Simulation summary

Crystal & Functional & Remark & Result \\
\hline
a single Co adatom on two layers of pseudomorphic Al on Ru(0001) & r2SCAN+rVV10 & the added element's arrangement is assumed & shortest distance to an Al atom at the transition state of the lowest-barrier hop 2.33 Å; h$_{TS}$ of the easiest hop (zero at the clean surface's outermost atom) 1.70 Å; absolute Hirshfeld spin moment of the adatom at the saddle point of the easiest hop 1.85 μB \\
single Al self-adatom on Al(111) under 1.5% biaxial compression & r2SCAN+rVV10 & - & nearest-neighbor Al distance at the lowest-energy site 2.65 Å; height above the topmost atom of the clean surface at the most stable adsorption site 1.98 Å; magnitude of the adatom's Hirshfeld magnetic moment (spin only) at the lowest-energy site 0.00 μB; energy cost of moving from the fcc to the hcp hollow -0.029 eV \\
a single S adatom on bare RuAl(110) & rev-vdW-DF2 & - & shortest distance to an Al atom at the transition state of the lowest-barrier hop 2.27 Å; h$_{TS}$ of the easiest hop (zero at the clean surface's outermost atom) 1.75 Å; Bader charge at the saddle point of the lowest-barrier hop -0.91 e; absolute Hirshfeld spin moment of the adatom at the saddle point of the easiest hop 0.00 μB \\